[optB88-vdW//rev-vdW-DF2] CH2CHOH/Cu(111) (remark: the same calculation in rev-vdW-DF2 missed its lab check on binding energies): harmonic-oscillator adsorption free energy at 10 Pa, 200 °C = 0.66 eV, harmonic-oscillator adsorption free energy at 10 Pa, 300 °C = 0.89 eV, harmonic-oscillator adsorption free energy at 10 Pa, 400 °C = 1.12 eV
[optB88-vdW//rev-vdW-DF2] CH3F on the Ni/Si-terminated NiSi(010) surface (b < a < c setting) (remark: the same calculation in rev-vdW-DF2 missed its lab check on binding energies): harmonic-oscillator adsorption free energy at 10 Pa, 200 °C = 0.72 eV, harmonic-oscillator adsorption free energy at 10 Pa, 300 °C = 0.91 eV, harmonic-oscillator adsorption free energy at 10 Pa, 400 °C = 1.10 eV